DFT results

BaZrO3 (Imma), (010) surface by r²SCAN+rVV10 → specific surface energy 1.4 J/m2
Ni₇PtGe₈ (P-1, #2), (100) surface plane, no spin by r²SCAN → specific surface energy 1.4 J/m2